First-principles data

Al2O3/SiO2/(001) Si heterostructure, Si dangling bond (backed by two Si and one O) (charge +1; 1.0 Å into the Si from the Si/SiO2 interface at the channel's upper face; nearest its centre are Si at 0.0 Å, O at 1.6 Å and Si at 2.3 Å) in a stack
functional: PBEsol on HSE06 geometries
remark: atoms' shifts narrowly missed their lab check; one small model of the interface
defect-induced initial-state Si 2p core-level shift for one atom 0.0 Å from the defect center: 1.44 eV
defect-induced initial-state O 1s core-level shift for one atom 1.6 Å from the defect center: 1.05 eV
initial-state ΔBE(Si 2p) due to the defect (avg. of 2 atoms, 2.3 Å from defect center): 0.71 eV
defect-induced initial-state Si 2p core-level shift for one atom 3.1 Å from the defect center: 0.55 eV
defect-induced initial-state Si 2p binding-energy shift for one atom 3.3 Å from the defect center (lower-valued of 2 site types at that distance): 0.48 eV
defect-induced initial-state Si 2p binding-energy shift for one atom 3.3 Å from the defect center (higher-valued of 2 site types at that distance): 0.54 eV

m-HfO2(001) on a-SiO2, O vacancy (charge 0; 6.2 Å into the amorphous SiO2 from the interface; nearest its centre are Si at 1.3 Å, Si at 1.4 Å and O at 2.2 Å) in a stack
functional: PBEsol on HSE06 geometries
remark: atoms' shifts narrowly missed their lab check; one small model of the interface
defect-induced initial-state Si 2p core-level shift for one atom 1.3 Å from the defect center: -0.26 eV
defect-induced initial-state Si 2p core-level shift for one atom 1.4 Å from the defect center: -0.32 eV
defect-induced initial-state O 1s core-level shift for one atom 2.2 Å from the defect center: 0.05 eV
defect-induced initial-state O 1s binding-energy shift for one atom 2.3 Å from the defect center (lower-valued of 2 site types at that distance): 0.00 eV
defect-induced initial-state O 1s binding-energy shift for one atom 2.3 Å from the defect center (higher-valued of 2 site types at that distance): 0.08 eV
defect-induced initial-state O 1s core-level shift for one atom 2.4 Å from the defect center: 0.04 eV

nitrided SiO2 on the polar faces of 4H-SiC, interstitial H (charge +1; 1.1 Å into the amorphous SiO2 from the interface at the Si face (0001) of 4H-SiC; nearest its centre are H at 0.0 Å, C at 1.1 Å and H at 1.8 Å) in a stack
functional: PBEsol on HSE06 geometries
remark: atoms' shifts narrowly missed their lab check; one small model of the interface
defect-induced initial-state Si 2p core-level shift for one atom 3.9 Å from the defect center: 0.50 eV

SiO2-on-silicon system with (001) substrate orientation, Si dangling bond (backed by two Si and one O) (charge +1; 1.7 Å into the Si from the interface; nearest its centre are Si at 0.0 Å, O at 1.6 Å and Si at 2.3 Å) in a stack
functional: PBEsol on HSE06 geometries
remark: atoms' shifts narrowly missed their lab check; one small model of the interface
change in Si 2p binding energy on introducing the defect (initial-state model, 2-atom average for the lower-valued of 2 kinds of site 3.8 Å from the defect centre): 0.38 eV
defect-induced initial-state Si 2p binding-energy shift for one atom 3.8 Å from the defect center (higher-valued of 2 site types at that distance): 0.49 eV
change in Si 2p binding energy on introducing the defect (initial-state model, 2-atom average for the lower-valued of 2 kinds of site 4.0 Å from the defect centre): 0.36 eV
defect-induced initial-state Si 2p binding-energy shift for one atom 4.0 Å from the defect center (higher-valued of 2 site types at that distance): 0.47 eV
defect-induced initial-state O 1s core-level shift for one atom 4.0 Å from the defect center: 0.40 eV
initial-state ΔBE(O 1s) due to the defect (avg. of 2 atoms, 4.1 Å from defect center): 0.41 eV